{"formula": "clean (100)-oriented TiN surface", "case": "C atom (bonded to O, and to Ti of the surface) of intact adsorbed CO, 0.86 nm⁻² coverage", "xc": "r2SCAN ΔSCF on r2SCAN+rVV10 geometries", "remark": "not checked against measurements", "C 1s CLS vs. O-bonded C in gas-phase CO (WF of the adsorbate-free surface added) [eV]": -7.95, "initial-state component of the C 1s binding energy shift with respect to C bound to O in gaseous CO, vacuum-referenced by adding the adsorbate-free surface's work function [eV]": -0.86, "screening term in ΔEB(C 1s) relative to O-bound C in CO(g), with the adsorbate-free work function φ added to the Fermi-referenced EB [eV]": -7.09}
{"formula": "β-Si₃N₄(0001) surface with 6.0 NH₂ and 6.0 NH groups per nm²", "case": "C atom (in C3H9AlNO; bonded to 3 H and C; one of 2 alike) of the adsorbed product of the step N-AlMe(OiPr)* + NH3 → N-Al(NH2)(OiPr)* + CH4 (earlier: AlMe2(OiPr) monomer binds at N-H and loses Me as CH4), 0.67 nm⁻² coverage", "xc": "HSE06 ΔSCF on r2SCAN+rVV10 geometries", "remark": "not checked against measurements; the product may have lower forms", "C 1s core-level shift with respect to C bound to 3 H and one C in gas-phase dimethylaluminum isopropoxide (DMAI) [eV]": -1.52}